MnY2O2Se2 (Cmc21, orthorhombic)
functional: r2SCAN
conduction-band effective mass along a: 2.4 m0
electron effective mass along [010]: 2.9 m0
electron effective mass along c: 38 m0